YRhSb (Pnma)
functional: DFT-r2SCAN
unscreened plasma energy of free electrons: 3.65 eV
least unscreened plasma energy over polarisations: 3.07 eV
lowest plasmon: 16.32 eV
sunlight absorbed by an opaque piece: 54 %
daylight through a 10 nm film: 35 %
width of hyperbolic range: 0.00 eV

Mg₃ZnAl₁₂ (P4/mmm)
functional: DFT-r2SCAN
unscreened plasma energy of free electrons: 9.13 eV
least unscreened plasma energy over polarisations: 8.64 eV
lowest plasmon: 14.95 eV
plasmonic quality −ε1/ε2 at 633 nm: 1.2
sunlight absorbed by an opaque piece: 13 %
daylight through a 10 nm film: 8 %

ScMg₂Co (P4mm)
functional: DFT-r2SCAN
unscreened plasma energy of free electrons: 4.24 eV
least unscreened plasma energy over polarisations: 3.91 eV
lowest plasmon: 12.54 eV
plasmonic quality −ε1/ε2 at 633 nm: 0.05
sunlight absorbed by an opaque piece: 39 %
daylight through a 10 nm film: 26 %

Ni₄Rh₅ (I4/mmm)
functional: DFT-r2SCAN
unscreened plasma energy of free electrons: 5.52 eV
least unscreened plasma energy over polarisations: 5.25 eV
lowest plasmon: 8.74 eV
plasmonic quality −ε1/ε2 at 633 nm: 0.80
sunlight absorbed by an opaque piece: 23 %
daylight through a 10 nm film: 14 %

La₂IrGa (P2₁/m)
functional: DFT-r2SCAN
unscreened plasma energy of free electrons: 3.24 eV
least unscreened plasma energy over polarisations: 2.80 eV
lowest plasmon: 12.37 eV
plasmonic quality −ε1/ε2 at 633 nm: 0.18
sunlight absorbed by an opaque piece: 41 %
daylight through a 10 nm film: 35 %

Mn₂CoZn (P4mm)
functional: DFT-r2SCAN
unscreened plasma energy of free electrons: 4.14 eV
least unscreened plasma energy over polarisations: 3.71 eV
lowest plasmon: 13.85 eV
sunlight absorbed by an opaque piece: 46 %
daylight through a 10 nm film: 21 %
width of hyperbolic range: 0.00 eV

antiperovskite Pr₃AlC
functional: DFT-r2SCAN
unscreened plasma energy of free electrons: 2.04 eV
lowest plasmon: 7.12 eV
sunlight absorbed by an opaque piece: 50 %
daylight through a 10 nm film: 20 %
mean interband ε2 from 800 to 2500 nm: 23

Ba₃Pd₇Cu₂ (R3̄m)
functional: DFT-r2SCAN
unscreened plasma energy of free electrons: 1.83 eV
least unscreened plasma energy over polarisations: 1.58 eV
lowest plasmon: 21.13 eV
sunlight absorbed by an opaque piece: 48 %
daylight through a 10 nm film: 22 %
width of hyperbolic range: 0.00 eV

Al₈BC₅ (R3̄m)
functional: DFT-r2SCAN
unscreened plasma energy of free electrons: 2.53 eV
least unscreened plasma energy over polarisations: 0.68 eV
lowest plasmon: 1.64 eV
width of clear window above plasmon: 0.00 eV
sunlight absorbed by an opaque piece: 69 %
daylight through a 10 nm film: 89 %

Pd5PtCu6 (C2/m)
functional: DFT-r2SCAN
unscreened plasma energy of free electrons: 6.27 eV
least unscreened plasma energy over polarisations: 5.45 eV
plasmonic quality −ε1/ε2 at 633 nm: 0.64
sunlight absorbed by an opaque piece: 30 %
daylight through a 10 nm film: 26 %
width of hyperbolic range: 0.00 eV

Fe3GaAs (P-6m2)
functional: DFT-r2SCAN
unscreened plasma energy of free electrons: 4.25 eV
least unscreened plasma energy over polarisations: 4.16 eV
lowest plasmon: 18.52 eV
plasmonic quality −ε1/ε2 at 633 nm: 0.00
sunlight absorbed by an opaque piece: 45 %
daylight through a 10 nm film: 24 %

NbW₂Mo (Immm)
functional: DFT-r2SCAN
unscreened plasma energy of free electrons: 7.24 eV
least unscreened plasma energy over polarisations: 7.16 eV
lowest plasmon: 10.70 eV
plasmonic quality −ε1/ε2 at 633 nm: 0.07
sunlight absorbed by an opaque piece: 36 %
daylight through a 10 nm film: 18 %

ScZrF₆ (Fm3̄m)
functional: DFT-r2SCAN
unscreened plasma energy of free electrons: 2.06 eV
lowest plasmon: 1.55 eV
interband onset: 8.10 eV
width of clear window above plasmon: 6.55 eV
sunlight absorbed by an opaque piece: 73 %
daylight through a 10 nm film: 100 %

ThTe₂Cl₂ (C2/m)
functional: r²SCAN+rVV10
unscreened plasma energy of free electrons: 3.16 eV
least unscreened plasma energy over polarisations: 0.08 eV
lowest plasmon: 0.86 eV
interband onset: 0.88 eV
width of clear window above plasmon: 0.01 eV
sunlight absorbed by an opaque piece: 65 %

ScPd₆Au₅ (Immm)
functional: DFT-r2SCAN
unscreened plasma energy of free electrons: 4.33 eV
least unscreened plasma energy over polarisations: 3.98 eV
lowest plasmon: 20.98 eV
plasmonic quality −ε1/ε2 at 633 nm: 0.13
sunlight absorbed by an opaque piece: 38 %
daylight through a 10 nm film: 22 %

LaPdAg₄ (F4̄3m)
functional: DFT-r2SCAN
unscreened plasma energy of free electrons: 4.03 eV
lowest plasmon: 9.74 eV
plasmonic quality −ε1/ε2 at 633 nm: 0.45
sunlight absorbed by an opaque piece: 40 %
daylight through a 10 nm film: 35 %
mean interband ε2 from 800 to 2500 nm: 37

La2HfZrP4 (P2/m)
functional: DFT-r2SCAN
unscreened plasma energy of free electrons: 4.53 eV
least unscreened plasma energy over polarisations: 4.35 eV
lowest plasmon: 16.32 eV
sunlight absorbed by an opaque piece: 57 %
daylight through a 10 nm film: 40 %
width of hyperbolic range: 0.00 eV

W₃Ni₂N (P4₁32)
functional: DFT-r2SCAN
unscreened plasma energy of free electrons: 1.57 eV
sunlight absorbed by an opaque piece: 39 %
daylight through a 10 nm film: 14 %
mean interband ε2 from 800 to 2500 nm: 51

YRhBi (Pnma)
functional: DFT-r2SCAN
unscreened plasma energy of free electrons: 3.59 eV
least unscreened plasma energy over polarisations: 3.15 eV
lowest plasmon: 15.53 eV
sunlight absorbed by an opaque piece: 52 %
daylight through a 10 nm film: 32 %
width of hyperbolic range: 0.00 eV

Ag₆Au₅Sn (Immm)
functional: DFT-r2SCAN
unscreened plasma energy of free electrons: 6.94 eV
least unscreened plasma energy over polarisations: 6.02 eV
plasmonic quality −ε1/ε2 at 633 nm: 2.1
sunlight absorbed by an opaque piece: 18 %
daylight through a 10 nm film: 37 %
width of hyperbolic range: 0.00 eV

WPt₆Cu₅ (Cmmm)
functional: DFT-r2SCAN
unscreened plasma energy of free electrons: 4.31 eV
least unscreened plasma energy over polarisations: 3.87 eV
plasmonic quality −ε1/ε2 at 633 nm: 0.18
sunlight absorbed by an opaque piece: 35 %
daylight through a 10 nm film: 14 %
width of hyperbolic range: 0.00 eV

TaNi₆Cu (P6̄m2)
functional: DFT-r2SCAN
unscreened plasma energy of free electrons: 2.56 eV
lowest plasmon: 14.78 eV
plasmonic quality −ε1/ε2 at 633 nm: 0.18
sunlight absorbed by an opaque piece: 37 %
daylight through a 10 nm film: 18 %
width of hyperbolic range: 0.00 eV

Co4Ni (I4/m)
functional: DFT-r2SCAN
unscreened plasma energy of free electrons: 7.09 eV
least unscreened plasma energy over polarisations: 7.03 eV
lowest plasmon: 12.02 eV
plasmonic quality −ε1/ε2 at 633 nm: 0.53
sunlight absorbed by an opaque piece: 28 %
daylight through a 10 nm film: 22 %

La3Cu2Au3 (Cmcm)
functional: DFT-r2SCAN
unscreened plasma energy of free electrons: 3.01 eV
least unscreened plasma energy over polarisations: 2.48 eV
lowest plasmon: 11.65 eV
plasmonic quality −ε1/ε2 at 633 nm: 0.68
sunlight absorbed by an opaque piece: 37 %
daylight through a 10 nm film: 40 %

Ba₇Ru₄O₁₅Br₂ (R3̄m)
functional: DFT-r2SCAN
unscreened plasma energy of free electrons: 1.18 eV
least unscreened plasma energy over polarisations: 0.00 eV
lowest plasmon: 0.68 eV
width of clear window above plasmon: 0.57 eV
sunlight absorbed by an opaque piece: 84 %
daylight through a 10 nm film: 90 %

Sc₄RuIr₂ (R3̄m)
functional: DFT-r2SCAN
unscreened plasma energy of free electrons: 2.82 eV
lowest plasmon: 11.75 eV
plasmonic quality −ε1/ε2 at 633 nm: 0.09
sunlight absorbed by an opaque piece: 44 %
daylight through a 10 nm film: 36 %
width of hyperbolic range: 0.00 eV

Ti₃Nb₂Mo₃ (Immm)
functional: DFT-r2SCAN
unscreened plasma energy of free electrons: 5.40 eV
least unscreened plasma energy over polarisations: 4.98 eV
lowest plasmon: 10.96 eV
plasmonic quality −ε1/ε2 at 633 nm: 0.13
sunlight absorbed by an opaque piece: 33 %
daylight through a 10 nm film: 17 %

Hf3RuGa3 (Cmcm)
functional: DFT-r2SCAN
unscreened plasma energy of free electrons: 4.00 eV
least unscreened plasma energy over polarisations: 3.06 eV
lowest plasmon: 17.58 eV
plasmonic quality −ε1/ε2 at 633 nm: 0.12
sunlight absorbed by an opaque piece: 43 %
daylight through a 10 nm film: 29 %

Ti₅Ru₆Zn (Immm)
functional: DFT-r2SCAN
unscreened plasma energy of free electrons: 4.05 eV
least unscreened plasma energy over polarisations: 3.64 eV
lowest plasmon: 10.88 eV
sunlight absorbed by an opaque piece: 43 %
daylight through a 10 nm film: 11 %
width of hyperbolic range: 0.00 eV

Zr₃Te₄ (P6₃/m)
functional: r²SCAN+rVV10
unscreened plasma energy of free electrons: 1.71 eV
least unscreened plasma energy over polarisations: 1.40 eV
lowest plasmon: 17.17 eV
sunlight absorbed by an opaque piece: 58 %
daylight through a 10 nm film: 46 %
width of hyperbolic range: 0.00 eV

Rh₆In₂N (Fm3̄m)
functional: DFT-r2SCAN
unscreened plasma energy of free electrons: 4.03 eV
lowest plasmon: 21.01 eV
plasmonic quality −ε1/ε2 at 633 nm: 0.32
sunlight absorbed by an opaque piece: 39 %
daylight through a 10 nm film: 24 %
mean interband ε2 from 800 to 2500 nm: 45

Mg₇Ag₂Au₂ (Imm2)
functional: DFT-r2SCAN
unscreened plasma energy of free electrons: 5.86 eV
least unscreened plasma energy over polarisations: 5.25 eV
lowest plasmon: 9.27 eV
plasmonic quality −ε1/ε2 at 633 nm: 0.89
sunlight absorbed by an opaque piece: 22 %
daylight through a 10 nm film: 24 %